DFT results

1. PaFe₂B₆ (Immm): r2SCAN meta-GGA interband ε2 (0.5 eV) 47, interband ε2 (0.75 eV) 33, interband ε2 (1 eV) 33, interband ε2 (1.25 eV) 32, interband ε2 (1.5 eV) 27, interband ε2 (2 eV) 26